RbVO2F2 (Amm2, orthorhombic) | HSE06 | calculated bandgap energy: 3.43 eV
Zn3SeS2 (Pmn21, orthorhombic) | HSE06 | ΔEf: -0.93 eV atom⁻¹